PBEsol predicts that bromellite (BeO) (based on the r2SCAN crystal structure) (remark: on the structure from r²SCAN) has an ε∞ of 3.13. In the lab, it shows an electronic permittivity of 3 (wurtzite).